Task: estimate the rev-vdW-DF2 result for the reaction Hf(HN(CH3)2)Cp(NH)* → HfCp(NH)* + HN(CH3)2* on Hf/N-terminated HfN(100).
Answer: Hf-N distance in the transition state (breaking bond) 2.85 Å, magnitude of the transition state's imaginary frequency (rigid slab) 92 cm-1, net Bader charge on the adsorbate in the transition state -0.31 e and zero-point correction to the forward barrier 0.00 eV